Calculated properties

| formula | space group | method | DOS within ~0.4 eV of EF [states/eV per atom] |
|---|---|---|---|
| Pt3S4Se4Zr | #156 | PBE+D3(BJ) | 0.165 |